Simulation summary

PBE+D3(BJ) run on cubic cesium potassium sulfide (CsKS) (F-43m, cubic), (110) facet, 13.7 Å thin film finished: electron affinity = 1.48 eV